First-principles data

When interstitial C close to the interface of a nitrided SiO2 layer on 4H-SiC(11-20) (in 4H-SiC at 0.9 Å from interface 2, charge-dependent bonding: 1 C + 2 Si (+2), 4 Si (-2)) is calculated with HISS (remark: one site in one model; the defect moves or rebonds away from this site; not converged with the cell's size; the same calculation in HSE06 missed its lab check), the effective correlation energy U (charge 0) is 1.53 eV and the effective correlation energy U (charge -1) is -0.53 eV.